We ran DFT (r2SCAN) on Rb2TiF6 in P63mc and found that its energy difference between the first and second conduction bands is 0.00 eV, its effective mass (holes) is 31 mₑ, its density of states effective mass of holes is 30 mₑ, its effective DOS N$_v$ (T = 300 K) is 4.1e+21 cm⁻³ and its energy spacing of the two uppermost valence bands is 0.00 eV.